CuBS2 in P2_1 by r2SCAN -> magnetic moment 0.00 μB/atom
HfNbC2 in P4/nmm by PBEsol -> magnetic moment 0.00 μB/atom